{"formula": "interstitial hydrogen near the interface between amorphous Al₂O₃ and bixbyite In₂O₃(001)", "case": "7.3 Å into the bixbyite In2O3 from interface 1, bonded to 1 O at charge +1, bonded to 2 In at charge -1", "xc": "HSE06", "remark": "one site in one model; its depth differs with its charge", "length of the shortest bond formed by the H atom, with O, charge state +1 [Å]": 0.981}